{"compound": "CaHf5TiTaCo7Sb8", "space_group": "R3m, No. 160", "method": "DFT (PBEsol)", "mean atomic volume [Å3/atom]": 18.7}
{"compound": "Ba3NiO4", "space_group": "R-3, No. 148", "method": "r2SCAN+U", "incompressibility [GPa]": 77}
{"compound": "Al2WN3", "space_group": "I4/mmm, No. 139", "method": "DFT (r2SCAN)", "ρ [g/cm^3]": 8.42, "energy relative to the most stable decomposition products [meV per atom]": 536, "E_coh [eV atom⁻¹]": 5.63, "DOS at E_F [per eV per atom]": 0.17}
{"compound": "chalcopyrite CuGaTe2", "space_group": "I-42d, No. 122", "method": "AMSET without the carriers' screening of phonons (r2SCAN's bands fitted to HSE06's, with spin-orbit coupling)", "μ_p at 600 K from AMSET [cm2/V·s]": 118, "AMSET power factor S²σ at optimal hole doping at 600 K [μW/(cm K²)]": 29.9, "thermoelectric power from AMSET for 10¹⁹ holes/cm³ at 600 K [μV K⁻¹]": 344, "dimensionless figure of merit at 600 K, optimized over hole concentration, for an assumed phonon thermal conductivity": 0.97, "hole mobility μ_h at 600 K along the second-highest-mobility axis (AMSET) [cm2/V·s]": 116, "hole POP scattering rate at 600 K (undoped crystal) [per ps]": 30.6}
{"compound": "Cs3TaSb8", "space_group": "C2", "method": "r2SCAN+rVV10", "ρ [g/cm^3]": 4.76, "energy relative to the most stable decomposition products [meV per atom]": 87, "E_coh [eV atom⁻¹]": 3.05}
{"compound": "Mn3FeS4", "space_group": "P-3m1, No. 164", "method": "DFT (r2SCAN)", "formation energy per atom [eV atom⁻¹]": -0.92}
{"compound": "Magnéli phase Ti7O13", "method": "r2SCAN+U", "remark": "the magnetic order is undecided", "highest magnetic moment on any atom [Bohr magnetons]": 0.58, "saturation magnetic polarisation J_s [T]": 0.05, "energy of the lowest non-ferromagnetic order relative to the ferromagnetic state [meV per magnetic atom]": -3}
{"compound": "LiMg8Cu8Sn4Ge4", "space_group": "F-43m, No. 216", "method": "r2SCAN+rVV10", "minimum plasma energy over polarizations [eV]": 5.95, "ratio of the second-largest to the largest principal plasma energy": 1, "solar absorption efficiency of a flat surface [%]": 34}
{"compound": "tetragonal In2S3", "method": "DFT (r2SCAN)", "TDDFT absorption depth at 30.4 nm [nm]": 40.7, "TDDFT absorption depth at 58.4 nm [nm]": 16.8, "reflectance at a wavelength of 30.4 nm from time-dependent density functional theory [%]": 0.14, "reflectance at a wavelength of 58.4 nm from time-dependent density functional theory [%]": 4.5, "optical penetration depth at 30.4 nm divided by that at 58.4 nm": 2.4}
{"compound": "KGaGeAs2", "space_group": "R3m, No. 160", "method": "r2SCAN+rVV10", "magnetic moment [μ_B/atom]": 0.00}
{"compound": "benitoite-type BaZrSi3O9", "method": "DFT (r2SCAN)", "formation energy per atom [eV atom⁻¹]": -3.29}
{"compound": "AuAlSi2As4", "space_group": "I-4, No. 82", "system": "temperature: 600, bands: hse06, carriers: electrons, doping: 19", "method": "AMSET without the carriers' screening of phonons (r2SCAN's bands fitted to HSE06's, with spin-orbit coupling)", "inverse electron lifetime due to polar phonons in the impurity-free crystal at 600 K [per ps]": 7.5, "AMSET-predicted Seebeck coefficient α at 600 K for 10¹⁹ cm⁻³ electron doping [μV K⁻¹]": -217}
{"compound": "Cu3CoAl2O6", "space_group": "C2/m", "method": "DFT (r2SCAN)", "formation energy per atom [eV atom⁻¹]": -1.90}
{"compound": "TlBi", "space_group": "P4/mmm", "method": "r2SCAN+rVV10", "ρ [g/cm^3]": 11.10, "E_coh [eV atom⁻¹]": 2.44, "DOS at E_F [per eV per atom]": 0.51}
{"compound": "Zn2PtO4", "space_group": "Imma, No. 74", "system": "temperature: 300", "method": "DFT (r2SCAN)", "r2SCAN Boltzmann-transport lattice thermal conductivity κ_l along the best-conducting direction at 300 K [W/m-K]": 27.95, "directionally averaged lattice thermal conductivity κ_l at 300 K for a monoisotopic composition (Peierls–Boltzmann equation, r2SCAN) [W/m-K]": 20.62, "4ph scattering rate Γ_4ph normalised by the total rate for heat-carrying modes at 300 K (BTE with r2SCAN force constants) [%]": 7.0, "phonon mean free path at 50% cumulative lattice thermal conductivity at 300 K (BTE, r2SCAN) [nm]": 159.8, "κ_lat along the a axis at 300 K from the phonon Boltzmann equation in r2SCAN [W/m-K]": 15.22, "lattice thermal conductivity along the b axis at 300 K (BTE, r2SCAN) [W/m-K]": 27.95}
{"compound": "Cs6GaSb3", "space_group": "P2_1/m, No. 11", "method": "HSE06+D3", "formation energy per atom [eV atom⁻¹]": -0.57}
{"compound": "MgCu5Cd4", "space_group": "P4/m, No. 83", "method": "DFT (r2SCAN)", "color coordinate difference a* − b*": 16}
{"compound": "NiAs-type BeTe", "space_group": "P6_3/mmc, No. 194", "method": "r2SCAN+rVV10", "formation energy per atom [eV atom⁻¹]": 0.08}
{"compound": "Au3Si4P4H", "space_group": "R3m, No. 160", "method": "DFT (PBEsol)", "formation energy per atom [eV atom⁻¹]": -0.13}
{"compound": "Th2Sn5N2", "space_group": "I4/mmm, No. 139", "method": "r2SCAN+rVV10", "maximum directional plasma frequency ω_p,max [eV]": 5.41, "plasma frequency anisotropy (ω_p,max − ω_p,min) [eV]": 3.86}
{"compound": "Tl2HgS4", "space_group": "I-42m, No. 121", "method": "r2SCAN+rVV10", "magnetic moment [μ_B/atom]": 0.00}
{"compound": "antiperovskite Ba3SnO", "space_group": "Pm-3m", "system": "(211) surface", "method": "r2SCAN+rVV10", "work function Φ [eV]": 2.15}
{"compound": "Ti3NbC4", "space_group": "I4/mmm, No. 139", "method": "isotropic Eliashberg theory in r2SCAN", "T_c obtained from the isotropic Eliashberg equations with the r²SCAN functional [K]": 1.0}
{"compound": "FeNi8", "space_group": "C2/m", "method": "DFT (r2SCAN)", "ρ [g/cm^3]": 9.10, "energy relative to the most stable decomposition products [meV per atom]": 8, "E_coh [eV atom⁻¹]": 4.71, "DOS at E_F [per eV per atom]": 0.78}